Calculated properties

1. InGaZnO4 in a low-density amorphous state at 4.75 g/cm³, In atom (bonded to 5 O and 1 H; to 6 O without the defect; 2.20 Å from the defect) at interstitial H (charge -1; as H on metal; nearest metals Zn at 1.7 Å, In at 2.2 Å, In at 2.2 Å, Ga at 2.9 Å and In at 3.3 Å): HSE06 on r²SCAN geometries (remark: such values missed their lab check, which had only other elements; a learned potential made the glass; usually not the lowest form at this charge; includes a lasting rearrangement of the glass) ¹¹⁵In nuclear quadrupole coupling constant (C_Q) -243 MHz